First-principles data

With Boltzmann equation in PET-MAD, on a structure that the potential relaxed and DFT didn't, we obtain for LiIrMo$_3$O$_8$ (P6$_3$mc) (temperature: 300) an average κ$_L$ at room temperature (MLIP, BTE) of 18.28 W m-1 K-1, a MLIP-BTE lattice thermal conductivity κ$_L$ in the best-conducting direction at room temperature of 20.24 W m-1 K-1, a lattice thermal conductivity along the least conductive direction at room temperature (BTE, machine-learned potential) of 14.38 W m-1 K-1, a lattice thermal conductivity anisotropy ratio κ$_{max}$/κ$_{min}$ at room temperature (BTE, machine-learned potential) of 1.41, a mean phonon thermal conductivity κ$_{ph}$ at room temperature for isotopically pure material (Boltzmann transport, machine-learned force field) of 18.89 W m-1 K-1 and an average phonon broadening relative to mode frequency at room temperature from the BTE with a machine-learning force field of 0.57 %.

Calculations on SrHf$_3$Pt$_3$CuSn$_3$Sb (R3m) (temperature: 300) with Boltzmann equation in PET-MAD, on a structure that the potential relaxed and DFT didn't yield an average κ$_L$ at room temperature (MLIP, BTE) of 4.62 W m-1 K-1, a MLIP-BTE lattice thermal conductivity κ$_L$ in the best-conducting direction at room temperature of 6.06 W m-1 K-1, a lattice thermal conductivity along the least conductive direction at room temperature (BTE, machine-learned potential) of 1.74 W m-1 K-1, a lattice thermal conductivity anisotropy ratio κ$_{max}$/κ$_{min}$ at room temperature (BTE, machine-learned potential) of 3.47, a mean phonon thermal conductivity κ$_{ph}$ at room temperature for isotopically pure material (Boltzmann transport, machine-learned force field) of 4.66 W m-1 K-1 and an average phonon broadening relative to mode frequency at room temperature from the BTE with a machine-learning force field of 0.77 %.